With HSE06 ΔSCF on r2SCAN geometries, we obtain for an In atom (neighbours O at 2.06, 2.15, 2.18 and 2.32 Å; H at 1.81 Å; nearest metal Zn at 3.10 Å; 1.81 Å from the defect) at an O vacancy with one H 2.5 Å away (charge -1; as H on metal; the missing O was bonded to 3 In; the metals nearest to the vacant site are In at 1.9 Å, In at 2.2 Å, In at 2.4 Å, In at 2.5 Å and Ga at 3.6 Å) in amorphous multicomponent oxide with In, Ga and Zn cations in a mole ratio of 5:1:6 (remark: not checked against measurements; a learned potential made the glass; it may ionize in a larger cell; metals trap two of the electrons, and in HSE06 such forms are almost never as stable as charge +1; includes a lasting rearrangement of the glass; without the cell's charged background, about 0.2 eV higher per unit of positive charge) an In 3d chemical shift in binding energy, referenced to the average of all In sites in the defect-free film of 0.23 eV. With DFT (r2SCAN), we obtain for a Ga atom (neighbours O at 1.79, 1.85 and 2.00 Å; H at 1.52 Å; nearest metal Ga at 3.18 Å; 1.52 Å from the defect) at an O vacancy holding one H (charge -1; as H on metal; the missing O was bonded to 1 In and 2 Ga; nearest metals Ga at 1.8 Å, In at 2.1 Å, Ga at 2.1 Å, Ga at 3.4 Å and Ga at 3.6 Å) in indium gallium oxide (amorphous, 1 In per 5 Ga) (remark: not checked against measurements; a learned potential made the glass; metals trap two of the electrons, and in HSE06 such forms are almost never as stable as charge +1; without the cell's charged background, about 0.2 eV higher per unit of positive charge; with the core hole its sign may differ) an initial-state contribution to the Ga 1s binding energy shift from the average over Ga atoms in the defect-free film of -0.78 eV and a defect-induced initial-state shift in the Ga 1s binding energy of the same atom of -0.34 eV. Calculations on Agᵢ in cristobalite-like GeSe₂ in I4̄2d, no. 122 with r2SCAN+rVV10 with HSE06 band edges (remark: a lower state may be missing; a further charge may be stable) yield a highest stable charge state of 1 e and a lowest value of q among the stable charge states of -1 e. With r2SCAN+rVV10, we obtain for the band of the antisymmetric C-H stretch of CH3 bonded to O (4 modes per cell) at the reacting site after the step O-Hf(OMe)3* + H2S → O-Hf(OMe)2(SH)* + MeOH (earlier: Hf(OMe)4 monomer binds at O-H and loses OMe as MeOH) on OH-terminated α-cristobalite SiO₂(101) with 4.9 single Si-OH groups per nm² (computational cell 1.6 nm² in area) (remark: the product may have lower forms) an avg. bond length (stretching bonds) of 1.095 Å and a Cartesian interatomic force constant along the bond of 29.3 eV/Å².